Calculated properties

With r2SCAN, we obtain for In substituting for Ge (site 4 of 6) in SnGe11 (space group C2) (1 in 22) an a-axis lattice constant of 8.582 Å, a b-axis length of 8.581 Å, a c lattice constant of 7.182 Å, an avg. dopant–NN distance (4 neighbors) of 2.706 Å and a change in cell volume per atom of 1.887 %.
Calculations on a phosphorus dopant on a carbon site in TaTi₃C (space group C2/m) (substitution level 1/6) with r2SCAN yield an a-axis lattice constant of 9.811 Å, a b-axis length of 4.365 Å, a c lattice constant of 7.969 Å, an avg. dopant–NN distance (6 neighbors) of 2.339 Å and a change in cell volume per atom of 2.389 %.
With PET-OMAD-S (machine-learned potential), we obtain for a cadmium dopant on an aluminum site (site 1 of 3) in Al₁₀Cu₄Ru (space group I4/mmm) (substitution level 1/20) an energy of substitution of 0.70 eV.
With HISS, we obtain for the (110) face of RhNb₄Ti₄ (space group I4/mmm) (13.6 Å thick) (remark: doubtful: it includes the strain energy of another functional's geometry) an E_surf of 2.32 J/m2.
With PBEsol, we obtain for the (11-20) face of ordered CdS₀.₂Te₀.₈ (space group R3m) (9.0 Å thick) a theoretical band-gap energy of 1.40 eV.
With N12, we obtain for Al₂NP (space group P3m1) a theoretical E_gap (HOMO-LUMO) of 0.023 eV.
With rVV10, we obtain for SnZrS₃Se (space group Pmn2₁) a ΔEf of -0.97 eV per atom.
Calculations on the (100) face of Bi₂Se₃ (space group P2₁/m) (21.7 Å thick) with PBEsol yield an ionisation energy of 5.52 eV.
With PBEsol, we obtain for AgCuSnTe3 (space group P21/m) a density of electronic states g(E) within roughly 0.4 eV on either side of the Fermi level of 0.450 states/eV per atom, an isotropic shear modulus μ (Hill approximation) of 18.55 GPa, an E_Hill of 49.89 GPa, a ν_VRH of 0.345, a longitudinal acoustic velocity (polycrystalline average) of 3.266 km/s and a shear sound speed (polycrystalline) of 1.589 km/s.
With OFR2, we obtain for the (100) surface of Ti4CO5 (space group C2/m) (18.3 Å film) (remark: doubtful: it includes the strain energy of another functional's geometry) an E_surf of 0.80 J/m2.
Calculations on a silver dopant on a copper site in CuNi₄La (space group F-43m) (substitution level 1/4) with PBEsol yield an energy of substitution of -0.19 eV.
With LDA, we obtain for a gallium dopant on a mercury site (site 2 of 2) in Hg₂GeSe₄ (space group I-4) (substitution level 1/10) (remark: doubtful: it includes the strain energy of another functional's geometry) an energy of substitution of -0.14 eV.
With HSE12, we obtain for a neutral scandium vacancy defect (site 5 of 6) in InSc₆YN₈ (space group R3m) (48-atom supercell) (remark: doubtful: the moment doesn't fit the electron count, so bands are partly filled on this k-mesh) a theoretical largest energy gap near the Fermi level of 1.032 eV, a theoretical E_gap (HOMO-LUMO) of 0.000 eV, a net spin magnetisation per cell of 2.555 μ_B and a maximum local spin moment of 0.575 μ_B.
With LDA, we obtain for the (100) face of Cu₄Ag₂Ni (space group I4mm) (5.5 Å thick) a density of electronic states g(E) within roughly 0.2 eV on either side of the Fermi level of 0.541 states/eV per atom.
Calculations on Ba5Ag (space group P4/mmm) with PBEsol+D3(BJ) (remark: doubtful: it includes the strain energy of another functional's geometry) yield a ΔEf of 0.03 eV per atom.
With vdW-DF, we obtain for a hydrogen dopant on an oxygen site (2-fold site) in Ti₂In₂O₇ (space group C2/m) (substitution level 1/21) (remark: doubtful: it includes the strain energy of another functional's geometry) an energy of substitution of 5.06 eV.